Simulation summary

interstitial Mo in amorphous MgAl2O4, charge 0, mean over cells' lowest sites; PBEsol on r2SCAN geometries (remark: not checked against measurements; a learned potential made the glass); heat of solution relative to bulk Mo: 5.40 eV; insertion energy relative to an isolated Mo atom: -1.72 eV
alpha-Al2O3 (R-3c), Hf at the Al position next to an Al vacancy defect, charge +1, spin 3/2, about C1 symmetry, nucleus: Hf with 6 O at 1.92 to 2.25 Å, part of the defect, 4.34 Å from the atom with the most spin; HSE06 (remark: the ground state is unsure); net unpaired spin inside the atomic Voronoi polyhedron: -0.001 electrons
hexagonal La2O3 (P-3m1), F on O's site next to Zr on La's site, charge -1, spin 1/2, on the O site with 6 La at a mean 2.73 Å, about C1 symmetry, nucleus: La with 6 O at 2.35 to 2.93 Å and 1 F at 2.77 Å, with the most spin; DD-PBE0 on HSE06 geometries (remark: the cell is far too small for this state; the isotropic part lacks core polarization); ¹³⁹La isotropic hyperfine coupling constant: 30.8 MHz; anisotropic ¹³⁹La hyperfine coupling constant b (A∥ = a + 2b): 8.48 MHz
zircon (ZrSiO4), La at the Zr position, charge 0, spin 1/2, about C1 symmetry, nucleus: La with 8 O at 2.32 to 2.48 Å, part of the defect, 4.87 Å from the atom with the most spin; HSE06 (remark: the defect's images may have set the spin's place); net unpaired spin inside the atomic Voronoi polyhedron: 0.004 electrons; integrated p spin density inside the atomic PAW sphere: 0.003 electrons
amorphous InGaZnO4 (cooled at 3 K/ps), O atom (bonded to 2 Ga and 1 Zn; 3.31 Å from the defect) at interstitial H (charge +1; as a hydroxyl; nearest metals In at 2.6 Å, In at 2.6 Å, In at 2.6 Å, Zn at 2.7 Å and Zn at 3.0 Å); r2SCAN (remark: such values missed their lab check; a learned potential made the glass); ¹⁷O C_Q: 5.13 MHz; EFG tensor asymmetry: 0.15
monoclinic ZrO2 (P21/c), Cd at the Zr position, net spin 1 μB at charge +1 and 0 μB at charge 0; HISS (remark: the same atoms are lower as another defect; such values missed their lab check); spectral width of the emission at T = 0 K (e⁻ capture, initial q = +1): 0.59 eV
tetragonal rutile SnO2, Ir at the Sn position, charge +1, spin 1, about D2h symmetry, nucleus: Sn with 6 O at 2.06 to 2.07 Å, 4.77 Å from the atom with the most spin, mean of 4 alike; r2SCAN on HSE06 geometries; net unpaired spin inside the atomic Voronoi polyhedron: 0.000 electrons
gaseous CoH(cod)⁺, doublet, rearranged, cation of: (1,5-cyclooctadiene)hydridocobalt; ωB97X-D3(BJ) (remark: a ground state's spin is unsure); smallest Co–C separation: 1.940 Å
bare GaP(110), reaction As2(g) → As2* (adsorption of a growth species), 1.25 nm² cell; r2SCAN+rVV10 (remark: its k-points omit Γ, so the gap may be too wide); energy of the highest occupied slab level before adsorption, vacuum-referenced: -5.79 eV; bottom of the unoccupied states of the slab before adsorption, relative to the vacuum level: -3.92 eV; vacuum-aligned HOMO energy of the slab with the molecule adsorbed: -5.84 eV; E_LUMO − E_vac of the slab with the molecule adsorbed: -4.24 eV
a-In–Ga–Zn–O with cation ratio In:Ga:Zn = 1:4:1, In atom (with a share of the trapped electrons; neighbours O at 2.09, 2.14, 2.31 and 2.47 Å; nearest metal Ga at 2.91 Å; 2.96 Å from the defect) at interstitial H (charge -1; as a hydroxyl; nearest metals Ga at 2.4 Å, In at 2.4 Å, Ga at 2.5 Å, Zn at 2.6 Å and Ga at 2.7 Å); LAK on r2SCAN geometries (remark: such values missed their lab check, which had only other elements; a learned potential made the glass; metals trap two of the electrons, and in HSE06 such forms are almost never as stable as charge +1); nuclear quadrupole interaction constant C_Q(¹¹⁵In): 236 MHz; EFG tensor asymmetry: 0.47
pseudomorphic Al0.25Ga0.75N on GaN(0001), N atom (bonded to 1 Al at 1.91 Å and 3 Ga at 1.94 to 1.96 Å; 3.2 Å from the defect's centre; 4.1 Å into the Al0.25Ga0.75N from the interface at the N face (000-1) of GaN) at an N vacancy (charge +1; 4.1 Å into the Al0.25Ga0.75N from the interface at the N face (000-1) of GaN) in a stack; PBEsol ΔSCF on HSE06 geometries (remark: atoms' shifts narrowly missed their lab check; one small model of the interface; the alloy is an ordered stand-in); ΔBE (N 1s, same atom, with defect minus without): 0.35 eV; initial-state part of the defect-induced N 1s BE shift (same atom, with vs. without the defect): 0.45 eV; final-state component of the N 1s CLS vs. the same atom in the defect-free cell: -0.10 eV
CH3CH(CH3)OH* dissociation to CH3CH(CH3)O* + H* on C6H6/Mo(110) with 1.7 C6H6 species/nm², 1.75 nm² cell; RPBE//rev-vdW-DF2 (remark: any barrier to entering the layer is left out); transition-state energy relative to the gas-phase reactant: 0.56 eV
alpha-cristobalite SiO2 (101) surface carrying 4.9 × 10¹⁴ single silanols/cm², band of the O-H stretch of weakly hydrogen-bonded OH bonded to Si (the lower in wavenumber of 2 such; one mode per cell) at the reacting site before the step O-Hf(C5H5)2Cl* + H2O → O-Hf(C5H5)2(OH)* + HCl (earlier: HfCp2Cl2 binds at O-H and loses Cl as HCl), 1.6 nm² cell; PBEsol (remark: not checked against measurements; rough, from few k-points); in-plane IR intensity per cell (x + y): 500 km/mol
m-HfO2, Ca at the Hf position next to Ti at the Hf position, charge -1, spin 1/2, about C1 symmetry, nucleus: Ca with 7 O at 2.19 to 2.53 Å, part of the defect, 4.51 Å from the atom with the most spin; r2SCAN on HSE06 geometries (remark: this charge is never the stable one; the isotropic part lacks core polarization); A_iso(⁴³Ca): -3.92 MHz; anisotropic ⁴³Ca hyperfine constant b (A∥ = a + 2b): -0.95 MHz
single interstitial Ir atom in a-SiOCN:H with 11% H, charge +2, Fermi level at mid-gap, mean over cells' lowest sites; PBEsol on r2SCAN geometries (remark: not checked against measurements; the glass is a bond-switching model); heat of solution relative to bulk Ir: 6.29 eV; insertion energy relative to an isolated Ir atom: -2.09 eV
reaction of Cu(dmap)2 with OH in the gas phase to form Cu(CH3N(CH3)CH2C(CH3)O)(dmap) + H2O, dmap: 1-dimethylamino-2-propoxide; ωB97M-V//ωB97X-D3(BJ) (remark: spin-contaminated); Eckart tunnelling factor κ at 100 °C for the highest TS: 1; Eckart tunnelling factor κ at 200 °C for the highest TS: 1; Eckart tunnelling factor κ at 300 °C for the highest TS: 1; Eckart tunnelling factor κ at 400 °C for the highest TS: 1
β-Si3N4(10-10) covered with NH2 (4.5 nm⁻²) and NH (4.5 nm⁻²), band of the antisymmetric C-H stretch of CH3 bonded to N (the highest in wavenumber of 3 such; 5 modes per cell) at the reacting site after the step N-H* + Hf(NMe2)4 → N-Hf(NMe2)3* + HNMe2, 1.3 nm² cell; PBEsol (remark: not checked against measurements; the product may have lower forms; rough, from few k-points); in-plane IR intensity per cell (x + y): 110 km/mol
otherwise H-terminated Si(110), band of the bend of GeH bonded to Ge and two Si (mixed with the wag of AsH2 bonded to Ge; 2 modes per cell) at the reacting site after the step AsH3(g) → AsH2* + H* (at two bonded surface atoms (bare Ge and bare Ge)), 1.3 nm² cell; r2SCAN+rVV10 (remark: not checked against measurements; the product may have lower forms); I_IR per cell (E ⊥ surface): 4.8 km/mol
interstitial O near the interface of HfO2/SiO2 on Si(001), 0.8 Å into the Si from interface 1, the upper (001) face of Si against SiO2, bonded to 2 Si at charge 0, bonded to 2 Si at charge -2, Fermi level at the VBM of Si, against O2 molecules; r2SCAN (remark: one site in one model; the defect moves or rebonds away from this site; not converged with the cell's size; not checked against measurements); E^f (q = 0): -3.94 eV
a-In–Ga–Zn–O with cation ratio In:Ga:Zn = 3:2:1, Ga atom (with a share of the trapped electrons; neighbours O at 1.85, 1.90 and 1.95 Å; nearest metal Ga at 2.44 Å; 1.77 Å from the defect) at an O vacancy (charge 0; the missing O was bonded to 2 In and 2 Ga; nearest metals Ga at 1.7 Å, Ga at 1.8 Å, In at 2.0 Å, In at 2.4 Å and In at 3.5 Å); r2SCAN ΔSCF (remark: not checked against measurements; a learned potential made the glass; includes a lasting rearrangement of the glass); Ga 2p binding energy relative to the average for gallium in the defect-free film: -0.01 eV
reaction Rh(CH2CHCHCH2)(Cp)* → Rh(Cp)* + CH2CHCHCH2* on Rh(111) precovered with 12.7 H per nm², 1.57 nm² cell; harmonic transition-state theory on optB88-vdW//rev-vdW-DF2 (remark: the same calculation in rev-vdW-DF2 missed its lab check on clean surfaces' barriers; an adsorbate's ring lies on the surface, and has nearly left its metal; an adsorbed state may be short-lived; no saddle was found on the path; may be too fast, as any rise to the separated fragments isn't counted); log10 of the forward rate constant in s⁻¹ at 200 °C: 0.8; log10 of the forward rate constant in s⁻¹ at 300 °C: 3.6; log10 of the forward rate constant in s⁻¹ at 400 °C: 5.6
threefold-coordinated Ge with a dangling bond, bonded to two Ge and one Si, near the interface of SiO2 on strain-relaxed Si0.25Ge0.75(001), 0.5 Å into the Si0.25Ge0.75 from interface 2, total charge 0, reaction: Ge• + H2O → Ge-OH + H; RPBE (remark: one path at one site in one model; the released atom ends up bonded, not free; an end point may not be fully relaxed; more than one step, with one saddle converged; the path dips below its end; not checked against measurements); reverse activation energy: 0.27 eV
the gas-phase oxidative addition Ru(CH2CHCH2)2 + NH3 → RuH(CH2CHCH2)2(NH2); PBE0-D3(BJ)//ωB97X-D3(BJ) (remark: the same calculation in ωB97M-V missed its lab check on transition metals' reaction enthalpies); Δ_rH(298 K): -41.7 kJ/mol
a-In–Ga–Zn–O with cation ratio In:Ga:Zn = 1:1:4, O atom (bonded to 1 In, 1 Ga and 2 Zn; 3.83 Å from the defect) at an O vacancy (charge 0; the missing O was bonded to 2 Ga and 2 Zn; nearest metals Ga at 1.5 Å, Ga at 1.6 Å, Zn at 2.5 Å, Zn at 2.8 Å and Zn at 3.3 Å); LAK on r2SCAN geometries (remark: such values missed their lab check; a learned potential made the glass; includes a lasting rearrangement of the glass); ¹⁷O C_Q: -3.17 MHz